DFT results

CaCrO₂ (P4/mmm, No. 123) / DFT (PBEsol) (remark: not the ground state) / formation energy from the elements -2.23 eV atom⁻¹
MnPd3Ni4 (I4/mmm) / DFT (PBEsol) / shear sound speed (polycrystalline) 2.927 km/s / Debye temperature from elastic constants 421.5 K
InGa₃P₃Sb (P3m1, No. 156) / PET-OMAD-S (machine-learned potential) (remark: without LO-TO splitting) / top zone-centre optical mode 357 cm⁻¹
HfZrCSi (R3m) / r2SCAN meta-GGA / mean atomic volume 15.8 A^3/atom
MoWCoNi2Si4 (C2), C2 order with 100% unlike pairs / DFT (PBEsol) / formation energy from the elements -0.16 eV atom⁻¹
Ni₂Mo₃O₈ (P6₃mc, No. 186), (0001)-plane biaxial strain: +2% / r2SCAN meta-GGA (remark: doubtful: this method may have relaxed the cell to another structure than the given one) / strain perpendicular to the (0001) plane -2.013 %
MnAl₆Ga₂ (P6̄2m, No. 189) / r2SCAN meta-GGA / lowest Γ-point phonon frequency excluding acoustic modes (imaginary reported as negative) 85.16 cm⁻¹
Ti₂Ag (Cmcm, No. 63) / EAM (force field) (remark: doubtful: it relaxed to a cell whose proportions differ from the given one's by over 8%) / total energy with respect to the I4/mmm-ordered phase 12.71 meV/atom
MgTaAg₆ (P4/mmm, No. 123) / DFT (PBEsol) / lowest Γ-point phonon frequency excluding acoustic modes (imaginary reported as negative) 76.74 cm⁻¹
CaAl₂Te₄ (I422, No. 97), (110)-plane biaxial strain: +2% / CAM-B3LYP / computed band gap 4.65 eV
HfZrMo2N4 (P3m1) / mBEEF (remark: doubtful: it includes the strain energy of another functional's geometry) / formation energy from the elements -0.78 eV atom⁻¹
TiNi₄Al₅ (P4/mmm, No. 123), (001)-plane biaxial strain: +1% / MEAM (force field) (remark: doubtful: it relaxed to a cell whose proportions differ from the given one's by over 8%) / mean atomic volume 13.1 A^3/atom